DFT results

SbNiO3 (space group R3), neutral Sb on the Ni site (site 1 of 2), simulation box of 40 atoms | RPBE | cell spin magnetic moment: 1 Bohr magnetons | maximum local spin moment: 1.437 Bohr magnetons